DFT results

With r2SCAN+rVV10 with HSE06 band edges, we obtain for a film of BaTiSi3O9 (11-20) on Ta3N5 (110) a VBO (film − the substrate) of -2.37 eV and a CBO (film − the substrate) of 0.457 eV.

Calculations on the Pd2Ge/InAs (001) contact with r2SCAN meta-GGA yield an energy per unit interface area of 0.755 J/m2.

Calculations on a TaS2 (0001) contact to InGaO3 (0001) with r2SCAN+rVV10 with HSE06 band edges (remark: this method failed a lab check: a barrier's change between two metals on one substrate) yield an electron injection barrier of 1.58 eV and a hole injection barrier of 1.72 eV.

With r2SCAN+rVV10 with HSE06 band edges, we obtain for P63mc PbI2(0001) [4H polytype] on I4/mmm Nd2O2Te(103) (remark: 4f levels left out) a VBO (film − the substrate) of -2.17 eV and a CBO (film − the substrate) of -2.14 eV.